Simulation summary

Calculations on wurtzite-structure GaN with 20.8% of its cation sites occupied by B (cell relaxed to zero stress, single Ga38B10N48 SQS, all units switched together via the layered hexagonal phase) with PBEsol (remark: not checked against measurements) yield a switching barrier of 406.8 meV per formula unit and an energy of the reversed state relative to the start, with the dopants left in place of 4.8 meV per formula unit.
Calculations on wurtzite-structure GaN with 25% of its cation sites occupied by Sc ((0001) thin film, in-plane biaxial strain +1%, one Ga36Sc12N48 quasirandom supercell, homogeneous ferroelectric switching along the path through the planar h-BN-like configuration) with LDA (remark: not checked against measurements) yield a switching barrier of 320.5 meV per formula unit and an energy of the reversed state relative to the start, with the dopants left in place of 2.2 meV per formula unit.